We ran r²SCAN on nickel platinum silicide (NiPtSi2) [Pmn21] and found that its bulk modulus is 183 GPa.